- TiN(001)–amorphous Al2O3–TiN(001) junction, O atom (bonded to 2 Al at 1.76 to 1.79 Å and 1 Ti at 2.18 Å; 2.1 Å into the amorphous Al2O3 from the electrode's outer plane) in a stack: r²SCAN ΔSCF (remark: atoms' shifts narrowly missed their lab check; one small model of the interface; the stack has a lower, rebuilt form; the shift's zero is unsure by a few tenths of an eV) core-level O 1s binding-energy shift (relative to the mean line 3 to 5.5 Å from the metal in the amorphous Al2O3) -1.56 eV